First-principles data

According to PBEsol on HSE06 geometries, the Li-Ti pair (Liᵢ–Ti_Hf) in baddeleyite-type hafnium(IV) oxide (charge -1, spin 1, about C1 symmetry, nucleus: Ti with 7 O at 2.09 to 2.38 Å and 1 Li at 2.31 Å, part of the defect and with the most spin) (remark: not checked against measurements; the sign means little, as η is near 1) has a ⁴⁷Ti QCC of 22.4 MHz.
According to r2SCAN on HSE06 geometries, the Ti-N pair (TiHf–NO) in hafnium zirconate (HfZrO₄) in Pc, No. 7 (polar orthorhombic phase, Hf and Zr in alternate (001) planes, charge 0, spin 1/2, on the O site with 2 Hf and 1 Zr at a mean 2.11 Å, about C1 symmetry, nucleus: Ti with 1 N at 1.94 Å and 6 O at 2.02 to 2.32 Å, part of the defect, 1.94 Å from the atom with the most spin) (remark: not checked against measurements; this charge is never the stable one) has a ⁴⁷Ti QCC of 32.4 MHz.
At the DD-PBE0 on HSE06 geometries level, the vacancy-Ti pair (VO–TiZr) in monoclinic zirconium(IV) oxide (charge 0, spin 1, on the O site with 3 Zr at a mean 2.09 Å, about C1 symmetry, nucleus: Ti with 6 O at 2.04 to 2.28 Å, part of the defect and with the most spin) (remark: not checked against measurements; the sign means little, as η is near 1) shows a ⁴⁷Ti QCC of 38.1 MHz.
At the DD-PBE0 on HSE06 geometries level, Ti on Mg's site next to a vacancy of Mg in MgO in Fm-3m (charge -1, spin 1/2, about Cs symmetry, nucleus: Ti with 6 O at 1.95 to 2.17 Å, part of the defect and with the most spin) (remark: not checked against measurements) shows a ⁴⁷Ti QCC of 37.7 MHz.
At the r2SCAN on HSE06 geometries level, the Mg-F pair (MgTi–FO) in rutile titanium(IV) oxide (charge 0, spin 1/2, about C1 symmetry, nucleus: Ti with 6 O at 1.85 to 2.11 Å, 2.11 Å from the atom with the most spin) (remark: this charge is never the stable one) shows a ⁴⁷Ti QCC of -13.3 MHz and an atomic spin population (Voronoi partitioning) of -0.025 electrons.
According to HSE, the H-Ti pair (Hᵢ–Ti_Si) in 4H-carborundum (4H polytype, charge 0, spin 1/2, on the quasi-cubic site of Si, about Cs symmetry, nucleus: Ti with 1 H at 1.78 Å and 5 C at 1.98 to 2.55 Å, part of the defect and with the most spin) (remark: not checked against measurements; this charge is never the stable one) has a ⁴⁷Ti QCC of 58.0 MHz and an asymmetry of the EFG tensor of 0.25.